DFT results

Ga5RhZr3(10-10) [P-62m, No. 189], 11.4-Å-thick slab by PBEsol → surface energy σ 1.7 J/m^2
Cu4Y3Si2(001) [C2/m, No. 12], 15.3-Å-thick slab by HISS (remark: doubtful: it includes the strain energy of another functional's geometry) → surface energy σ 1.2 J/m^2
RhIr2Fe(110) [Pmm2, No. 25], 4.3-Å-thick slab by HSE06 (remark: not the ground state; doubtful: it includes the strain energy of another functional's geometry) → surface energy σ 2.2 J/m^2
Li2BaCd2Ge2 [R-3m], (10-11) surface, 11.7 Å film by PBEsol → surface energy σ 0.8 J/m^2
chalcopyrite CuBSe2(110), 3.7-Å-thick slab by r2SCAN → surface energy σ 0.2 J/m^2
iridium monoboride(100) [Cmcm, No. 63], 4.0-Å-thick slab by r2SCAN+SOC → surface energy σ 2.6 J/m^2
Al2ZnCu2(100) [Pmmn, No. 59], 8.1-Å-thick slab by HISS (remark: doubtful: it includes the strain energy of another functional's geometry) → surface energy σ 1.4 J/m^2
bismuth oxysulfide(001) [Pnnm, No. 58], 7.6-Å-thick slab by CHGNet 0.3.0 (machine-learned potential) → surface energy σ 0.4 J/m^2
Ga2SiS [I-42d], (110) surface, 5.9 Å film by HISS (remark: doubtful: it includes the strain energy of another functional's geometry) → surface energy σ 0.9 J/m^2
GaCu2La2(100) [Immm, No. 71], 8.6-Å-thick slab by MACE-MPA-0 (machine-learned potential) → surface energy σ 0.9 J/m^2
V4W3Mn [P4/mmm], (110) surface, 8.5 Å film by LDA (remark: doubtful: it includes the strain energy of another functional's geometry) → surface energy σ 3.5 J/m^2
IrY2Si(010) [Amm2, No. 38], 8.3-Å-thick slab by HSE12 (remark: doubtful: it includes the strain energy of another functional's geometry) → surface energy σ 1.4 J/m^2
VHfO4(100) [Pmmm, No. 47], 7.7-Å-thick slab by LDA (remark: doubtful: it includes the strain energy of another functional's geometry) → surface energy σ 1.9 J/m^2
MgTi2Ga2 [P4/mbm], (100) surface, 3.5 Å film by PBEsol → surface energy σ 1.8 J/m^2
Nb7Ru [I4/mmm], (100) surface, 4.6 Å film by HSE12s (remark: doubtful: it includes the strain energy of another functional's geometry) → surface energy σ 2.5 J/m^2
Cd2BeMgTe4(010) [Cm, No. 8], 8.8-Å-thick slab by MS1 (remark: doubtful: it includes the strain energy of another functional's geometry) → surface energy σ 0.2 J/m^2
CrK3H6(110) [Fm-3m, No. 225], 5.9-Å-thick slab by BLYP (remark: doubtful: it includes the strain energy of another functional's geometry) → surface energy σ 0.3 J/m^2
ordered Mg0.75Zn0.25O(100) [P4/nmm, No. 129], 4.5-Å-thick slab by rigid-ion Morse (force field) → surface energy σ 2.0 J/m^2
IrRuLaB2(100) [I-4m2, No. 119], 7.8-Å-thick slab by HSE06 (remark: doubtful: it includes the strain energy of another functional's geometry) → surface energy σ 2.3 J/m^2
Li2KAs(11-20) [R-3m, No. 166], 11.0-Å-thick slab by rev-vdW-DF2 (remark: doubtful: it includes the strain energy of another functional's geometry) → surface energy σ 0.7 J/m^2
NiPdLaSb2(100) [P4/nmm, No. 129], 9.1-Å-thick slab by PET-OMat-S (machine-learned potential) → surface energy σ 0.7 J/m^2
YPd5Al2 [I4/mmm], (100) surface, 10.2 Å film by rev-vdW-DF2 (remark: doubtful: it includes the strain energy of another functional's geometry) → surface energy σ 1.7 J/m^2
HfY2N3(10-10) [P-3m1, No. 164], 8.6-Å-thick slab by HSE06 (remark: doubtful: it includes the strain energy of another functional's geometry) → surface energy σ 2.3 J/m^2
V5GaAl2 [I4/mmm], (100) surface, 9.1 Å film by WC (remark: doubtful: it includes the strain energy of another functional's geometry) → surface energy σ 2.1 J/m^2